Calculated properties

isolated F adatom on Rh(110) by PBEsol -> shortest interatomic distance to Rh at the top of the lowest hopping barrier 1.92 Å, hTS of the easiest hop (zero at the clean surface's outermost atom) 1.91 Å, Bader charge at the saddle point for the most favorable hop -0.58 e, adatom spin moment magnitude (Hirshfeld) at the lowest-barrier hopping saddle point 0.00 μ_B